DFT results

At the PET-MAD-S 1.6 (machine-learned potential) level, Al5CuSe6S2 in R3m (remark: without LO-TO splitting) shows a highest phonon wavenumber at q = 0 (without LO–TO splitting) of 424 1/cm. According to GFN1-xTB (tight binding), Pt8Sn in #139 (remark: without LO-TO splitting) has a highest phonon wavenumber at q = 0 (without LO–TO splitting) of 159 1/cm. At the MACE-MPA-0 (machine-learned potential) level, CsMoSO6 in P312 (remark: without LO-TO splitting) shows a highest phonon wavenumber at q = 0 (without LO–TO splitting) of 707 1/cm. At the GGA-PBEsol level, CaSe3Sn2 in #164 (remark: without LO-TO splitting) shows a highest phonon wavenumber at q = 0 (without LO–TO splitting) of 207 1/cm.